Computed values

When LuIn2Al (P4/mmm) (on the lattice of LuIn2Ga) is calculated with DFT (PBE), the computed E_g is 0.00 eV.
When TaNbVN3 (P-6) (+1% biaxial strain in the (11-20) plane) is calculated with PET-OMat-S (machine-learned potential), the strain energy is 3.126 meV/atom and the average of the two in-plane principal stresses (tension taken as positive) is 4.704 GPa.
We ran DFT-LDA on IrNiSi2 (Pmc2_1) (remark: doubtful: it includes the strain energy of another functional's geometry) and found that its formation energy from the elements is -0.64 eV atom⁻¹.
We ran DFT (r2SCAN) on WO3 (Pm-3m) (+2.4% uniaxial strain along [111], other dimensions held) and found that its frequency of the lowest Γ-point optical mode (negative values denote imaginary frequencies) is -312.1 cm-1.